Computed values

| Formula | Symmetry | System | Functional | Bader charge of the Ba atom in charge state 0 [e] |
|---|---|---|---|---|
| MgZnSe2 | P-4m2 | Ba on Zn's site, an ordered alloy | r2SCAN+rVV10 | 1.43 |